SrSn₄Se₈ (space group R3̄m, No. 166) was studied in r2SCAN+rVV10, where its phonon cutoff frequency equals 242 cm⁻¹, its ⟨ωph⟩ equals 118 cm⁻¹, its equivalent Debye temperature for the first phonon frequency moment equals 227 K, its largest gap in the vibrational density of states (VDOS) equals 0 cm⁻¹, its phonon zero-point energy EZP equals 22.0 meV/atom and its heat capacity per unit mass at constant volume and 298 K equals 0.263 J/(g K). Y₆TeO₁₂ (space group R3̄, No. 148) was studied in r2SCAN, where its phonon cutoff frequency equals 702 cm⁻¹, its ⟨ωph⟩ equals 345 cm⁻¹, its equivalent Debye temperature for the first phonon frequency moment equals 661 K, its largest gap in the vibrational density of states (VDOS) equals 0 cm⁻¹, its phonon zero-point energy EZP equals 64.1 meV/atom and its heat capacity per unit mass at constant volume and 298 K equals 0.433 J/(g K). Within r2SCAN, Zr₂Ni₂GaBi (space group I4̄2d, No. 122) is found to have a phonon cutoff frequency of 261 cm⁻¹, a frequency of the highest longitudinal optical (LO) mode at the Γ point of 261 cm⁻¹, a ⟨ωph⟩ of 170 cm⁻¹, an equivalent Debye temperature for the first phonon frequency moment of 325 K, a largest gap in the vibrational density of states (VDOS) of 0 cm⁻¹ and a phonon zero-point energy EZP of 31.5 meV/atom. Within r2SCAN+U, Ba₃Bi₂FeO₉ (space group P3̄m1, No. 164) (remark: may be too low, without LO-TO splitting) is found to have a phonon cutoff frequency of 616 cm⁻¹. K2Sn2Si2O7 (space group P-3m1) was studied in r2SCAN, where its phonon cutoff frequency equals 1089 cm⁻¹, its frequency of the highest longitudinal optical (LO) mode at the Γ point equals 1089 cm⁻¹, its ⟨ωph⟩ equals 385 cm⁻¹, its equivalent Debye temperature for the first phonon frequency moment equals 739 K, its largest gap in the vibrational density of states (VDOS) equals 152 cm⁻¹ and its phonon zero-point energy EZP equals 71.6 meV/atom. PbYCuS₃ (space group Pnma, No. 62) was studied in r2SCAN, where its phonon cutoff frequency equals 306 cm⁻¹, its frequency of the highest longitudinal optical (LO) mode at the Γ point equals 306 cm⁻¹, its ⟨ωph⟩ equals 162 cm⁻¹, its equivalent Debye temperature for the first phonon frequency moment equals 311 K, its largest gap in the vibrational density of states (VDOS) equals 12 cm⁻¹ and its phonon zero-point energy EZP equals 30.2 meV/atom. Within r2SCAN, BaSi4O9 (space group P-6c2) is found to have a phonon cutoff frequency of 1177 cm⁻¹, a ⟨ωph⟩ of 520 cm⁻¹, an equivalent Debye temperature for the first phonon frequency moment of 997 K, a largest gap in the vibrational density of states (VDOS) of 124 cm⁻¹, a phonon zero-point energy EZP of 96.6 meV/atom and a heat capacity per unit mass at constant volume and 298 K of 0.549 J/(g K). Within r2SCAN, Pt6Si5 (space group P21/m) is found to have a phonon cutoff frequency of 475 cm⁻¹, a ⟨ωph⟩ of 203 cm⁻¹, an equivalent Debye temperature for the first phonon frequency moment of 389 K, a largest gap in the vibrational density of states (VDOS) of 11 cm⁻¹, a phonon zero-point energy EZP of 37.7 meV/atom and a heat capacity per unit mass at constant volume and 298 K of 0.189 J/(g K). CsDyS₂ (space group R3̄m, No. 166) was studied in r2SCAN+rVV10, where its phonon cutoff frequency equals 293 cm⁻¹, its frequency of the highest longitudinal optical (LO) mode at the Γ point equals 293 cm⁻¹, its ⟨ωph⟩ equals 153 cm⁻¹, its equivalent Debye temperature for the first phonon frequency moment equals 294 K, its largest gap in the vibrational density of states (VDOS) equals 33 cm⁻¹ and its phonon zero-point energy EZP equals 28.5 meV/atom. Within r2SCAN, CaLa₂TiO₆ (space group P2₁/c, No. 14) is found to have a phonon cutoff frequency of 679 cm⁻¹, a ⟨ωph⟩ of 306 cm⁻¹, an equivalent Debye temperature for the first phonon frequency moment of 587 K, a largest gap in the vibrational density of states (VDOS) of 18 cm⁻¹, a phonon zero-point energy EZP of 56.9 meV/atom and a heat capacity per unit mass at constant volume and 298 K of 0.440 J/(g K). Within r2SCAN, Hf2Hg (space group I4/mmm) is found to have a phonon cutoff frequency of 160 cm⁻¹, a ⟨ωph⟩ of 99 cm⁻¹, an equivalent Debye temperature for the first phonon frequency moment of 190 K, a largest gap in the vibrational density of states (VDOS) of 0 cm⁻¹, a phonon zero-point energy EZP of 18.4 meV/atom and a heat capacity per unit mass at constant volume and 298 K of 0.131 J/(g K). Within r2SCAN, Ca₂ZnSnO₅ (space group Cmc2₁, No. 36) is found to have a phonon cutoff frequency of 695 cm⁻¹, a frequency of the highest longitudinal optical (LO) mode at the Γ point of 694 cm⁻¹, a ⟨ωph⟩ of 323 cm⁻¹, an equivalent Debye temperature for the first phonon frequency moment of 620 K, a largest gap in the vibrational density of states (VDOS) of 0 cm⁻¹ and a phonon zero-point energy EZP of 60.1 meV/atom.